| Compound | Symmetry | Case | Method | Remark | Result |
|---|---|---|---|---|---|
| gas-phase reaction SnCl2(AsH3) → SnCl2 + AsH3 | - | - | a collision-limit estimate on ωB97M-V//PBE0-D3(BJ) | not checked against measurements; at the collision or kT/h limit | log10(k∞,max/s⁻¹) at 300 °C 13.1 |
| heavily doped InGaZnO4 (R3m) in which 1.4×10²¹ tantalum atoms per cm³ replace 11.1% of the indium atoms | - | Ga/Zn layer-ordered crystal, periodic neutral dopants, pristine r2SCAN cell, no SOC | r2SCAN meta-GGA | not checked against measurements; its carriers are neither clearly free nor bound | centroid of the Ta d resonance in the conduction band with respect to the VBM 3.68 eV; Ta d-band minimum in the conduction band (relative to E_V) 3.37 eV; upper limit of the conduction-band Ta d level above the valence band maximum (VBM) 4.20 eV; filling factor of the Ta d level inside the conduction band (CB) 0.0 %; Ta character of the Ta d level in the conduction band 59 % |
| zinc blende GaN co-doped with 4.17% Ca and 2.08% Nb on the cation sites | - | cell and ions relaxed to zero stress, single Ga45Ca2NbN48 SQS cell | r²SCAN+rVV10 | - | effective number of nearest neighbors of Ga 4.0; average bond length of Ga 1.948 Å; effective number of nearest neighbors of Nb 4.0; average bond length of Nb 1.951 Å; effective number of nearest neighbors of Ca 4.0; average bond length of Ca 2.221 Å |
| non-crystalline In–Ga–Zn oxide with [In]:[Ga]:[Zn] = 2:1:1 | - | Ga atom (bonded to 5 O; 3.90 Å from the defect) at an O vacancy (charge 0; the missing O was bonded to 4 In; nearest metals In at 1.7 Å, In at 1.9 Å, In at 2.4 Å, In at 2.7 Å and In at 3.6 Å) | r2SCAN meta-GGA | such values missed their lab check; a learned potential made the glass | ⁷¹Ga quadrupole coupling C_Q (eQV_zz/h) 9.3 MHz; EFG tensor asymmetry 0.35 |
| CHCCH(ads) → CHC(ads) + CH(ads) on Rh(111) | - | - | harmonic transition-state theory on RPBE//rev-vdW-DF2 | - | 200 °C forward rate constant, log10(k/s⁻¹) -0.2; 300 °C forward rate constant, log10(k/s⁻¹) 2.2; 400 °C forward rate constant, log10(k/s⁻¹) 3.8; 300 °C reverse rate constant per site at unit coverages, log10(k/s⁻¹) 1.8 |
| α-cristobalite SiO2(101) slab terminated by 4.9 single Si–OH groups per nm² of surface | - | etch step (*O)3SiF + HBr(g) → (*O)2SiBrF + *OH (HBr breaking the Si-O back bond), 1.63 nm² surface cell | r²SCAN+rVV10 | not checked against measurements | pre-reaction adsorption energy (negative = favorable) -0.31 eV; energy of the product state with respect to the non-interacting reactants 0.83 eV; energy of reaction from isolated reactants to product at the most favorable site sampled 0.14 eV |
| amorphous Ga2O3 | - | O atom (bonded to 3 Ga at 1.84 to 1.93 Å), defect-free, quenched sample 3 | r2SCAN meta-GGA | such values missed their lab check; a learned potential made the glass | ¹⁷O NMR quadrupolar coupling parameter C_Q 5.12 MHz; EFG tensor asymmetry 0.57 |
| non-crystalline In–Ga–Zn oxide with [In]:[Ga]:[Zn] = 4:1:1 | - | In atom (neighbours O at 2.10, 2.15, 2.25, 2.28 and 2.29 Å; H at 2.09 Å; nearest metal Zn at 3.14 Å; 2.09 Å from the defect) at an O vacancy holding two H (charge 0; as two H on metals; the missing O was bonded to 3 In and 1 Ga; nearest metals In at 2.2 Å, In at 2.2 Å, In at 2.2 Å, Ga at 2.3 Å and In at 3.1 Å) | r2SCAN meta-GGA | not checked against measurements; a learned potential made the glass; with the core hole its sign may differ | In 1s binding energy shift in the initial-state approximation, relative to the In mean in the pristine film 0.40 eV; In 1s BE shift (initial state only, same atom, defective minus pristine) 0.46 eV |
| Al at the Σ3 (112) coherent twin (symmetric tilt about [1-10]) in bcc Mo | - | substituted for Mo, areal solute concentration 2.74 atoms/nm² | LAK + Landauer transport | the same calculation in r2SCAN missed its lab check on pure metals' clean boundaries; the solute hardly binds there; the solute's site lies off the boundary plane; may not be converged | solute contribution to the specific grain boundary resistance 0.246 fΩ m²; specific resistance 0.922 fΩ m²; electron reflection coefficient R (mean) 51.5 %; area-normalized Landauer conductance 0.5588 ×10¹⁵ S/m² |
| gas-phase reaction Hdmap → CH3CHCHN(CH3)CH3 + H2O | - | Hdmap: 1-dimethylamino-2-propanol | PBE0-D3(BJ) | not checked against measurements | reaction enthalpy at 298 K 43.0 kJ/mol; reaction entropy ΔS at T = 298 K and p = 1 bar 167 J/(mol K) |
| the aqueous oxidation of the Si-Ge bond of SiH2(GeH3)-GeH3 (a cluster model of SiGe) by HO2⁻ | - | 3 further explicit waters, etchant at 1 mol/L, multistep oxidation | DLPNO-CCSD(T)/CBS//B3LYP-D4 plus ωB97M-V/SMD solvation | this method missed its lab check; the change with temperature is unreliable; ωB97M-V's barriers for Ge and SiGe are far above those from measured etch rates | log10 of the Eyring rate constant per bond (s⁻¹) at 80 °C and 1 M etchant 4.8 |
| P42/nmc tetragonal Hf0.5Zr0.5O2 containing 6.25% silicon on the metal sites | - | epitaxially strained to the (111) plane of the polar phase at +1% biaxial strain, in its own lowest-energy orientation, single Hf15Zr15Si2O64 SQS | r²SCAN+rVV10 | not checked against measurements; the tetragonal cell is distorted, and is tetragonal only on average | pseudocubic short-axis length 5.032 Å; b_pc (a_pc ≤ b_pc ≤ c_pc) 5.112 Å; largest pseudocubic lattice parameter 5.204 Å |
| HF2⁻ attack on Si(SiH3)3–Br (molecular model of silicon after a halogen etch) in water with rupture of the Si–Br bond | - | associative pathway, 3 additional explicit waters, etchant concentration 1 mol/L | ωB97M-V/SMD//B3LYP-D4 | this method missed its lab check | electronic energy of INT (adduct) relative to infinitely separated reactants -84.9 kJ/mol; electronic energy of the post-reactive complex measured from the reactants at infinite separation -98.4 kJ/mol |
| an O vacancy in amorphous In-Ga-Zn oxide (In:Ga:Zn = 3:1:2) | - | 168-atom sample no. 5, Fermi level at the conduction band minimum, against ½O2 | HISS | a learned potential made the glass; not checked against measurements | formation energy at the most stable site in charge state +2 2.85 eV; formation energy at the most stable site in charge state 0 2.86 eV |
| InGaZnO4 | P2/m | Mg on Zn's site next to a vacancy of Zn, Ga and Zn ordered in rows, charge -2, atom: Mg with 5 O at 1.96 to 2.08 Å, part of the defect | r²SCAN ΔSCF | such values missed their lab check, which had only other elements; the frozen core may make Mg's shifts 10 to 20% too large | Mg 2p core-level binding energy shift relative to substitutional Mg on the Zn site in charge state 0 -0.86 eV; initial-state contribution to the Mg 2p core-level shift relative to substitutional Mg on the Zn site in charge state 0 -0.87 eV; Mg 2p XPS shift due to final-state effects (referenced to magnesium substituting for zinc in the 0 charge state) 0.01 eV |
| self-standing CeO2(110) film of 8 cationic layers derived from the bulk Fm-3m fluorite structure | - | NH-for-O exchange at a coverage of 2 per 42 Å² on each surface | r²SCAN+rVV10 | not checked against measurements | surface relaxation of the metal-layer spacing d_1,2 compared with the bulk crystal (first layer outermost, mean of both surfaces) -8.6 %; surface relaxation of the metal-layer spacing d_2,3 compared with the bulk crystal (first layer outermost, mean of both surfaces) 3.8 %; surface relaxation of the metal-layer spacing d_3,4 compared with the bulk crystal (first layer outermost, mean of both surfaces) -1.8 %; surface relaxation of the metal-layer spacing d_4,5 compared with the bulk crystal (first layer outermost, mean of both surfaces) 1.3 % |
| gas-phase reaction Si(iPr)Cl3 → SiHCl3 + propene | - | - | transition-state theory on ωB97M-V//PBE0-D3(BJ) | not checked against measurements | log10 k∞ (s⁻¹) at 200 °C -25.0; log10 k∞ (s⁻¹) at 300 °C -18.4; log10 k∞ (s⁻¹) at 400 °C -13.7 |
| amorphous Si3N4 with 4.3 NH2 and 4.3 NH per 100 Å² of surface | - | reaction [C5H7O2]* + HfCp(OMe)3 → OMe* + [C5H7O2]Hf(C5H5)(OMe)2 (HfCp(OMe)3 = (cyclopentadienyl)trimethoxohafnium) at a full inhibitor layer of acetylacetone (enol) (bound by Hacac + NH2* → C5H7O2* + NH3; 3.4 per nm²), less one molecule per cell,, 1.16 nm² supercell | ωB97M-V//r²SCAN+rVV10 | not checked against measurements; its edge-sharing tetrahedra may be unusually reactive; one patch of a glass that a learned potential made; the slab has a lower form | reaction energy with the products still adsorbed, referenced to the separated reactants -1.84 eV; overall energy change of reaction from isolated reactants to isolated products -0.42 eV |
| gas-phase reaction Ga(NMe2)(OH)2 → Ga(OH)2 + NMe2 | - | - | CCSD(T)//PBE0-D3(BJ) | not checked against measurements | bond strength as the dissociation enthalpy at T = 298 K 317.5 kJ/mol |
| elementary step SiH2SiH2* → 2SiH2* on silicon-terminated IrSi(011) (indexed with b < a < c) | - | - | harmonic transition-state theory on r²SCAN+rVV10//rev-vdW-DF2 | the same calculation in rev-vdW-DF2 missed its lab check on barriers; an adsorbate has partly split; a pose with a barely broken bond is lower | 200 °C forward rate constant, log10(k/s⁻¹) 7.9; 300 °C forward rate constant, log10(k/s⁻¹) 8.7; 400 °C forward rate constant, log10(k/s⁻¹) 9.3 |
| cyclic fragment cyclo[CH(SiI)CHCHCHCH] adsorbed on Si-terminated MoSi2(112) in its tetragonal form | - | - | rev-vdW-DF2 | this method missed its lab check | formation energy relative to HI(g), SiH4(g), CH4(g) and H2(g) 3.28 eV |
| magnesium-doped HfO2 in the polar Pca2_1 phase, Mg on 3.12% of cation sites with compensating V_O on 1.56% of O sites | - | (001) film with ε_xx = ε_yy = -1% in the film plane, one Hf31MgO63 SQS supercell, all polar units switched together via the tetragonal phase | DFT (PBEsol) | not checked against measurements | switching barrier E_b 67.1 meV per formula unit; energy difference between the reversed and initial states at fixed dopant positions 9.5 meV per formula unit; spontaneous polarization P_s (half the switched charge along c) 53.4 μC/cm² |
| Si vacancy near the SiO2-covered polar faces of 4H-SiC | - | 0.7 Å into the 4H-SiC from interface 1, the Si face, (0001), of 4H-SiC against SiO2, at a site bonded to 3 C + 1 O | r2SCAN meta-GGA | one site in one model; a metastable level in HSE06; the defect moves or rebonds away from this site; includes a wider rearrangement of the stack; not converged with the cell's size; the same calculation in HSE06 missed its lab check | (+1/-2) charge transition level above the VBM of 4H-SiC 1.71 eV |
| the reaction CH2OH* → CH2* + OH* on Si-terminated PtSi(011) (axes b < a < c) | - | - | RPBE//rev-vdW-DF2 | - | transition-state energy relative to the adsorbed reactant 0.72 eV |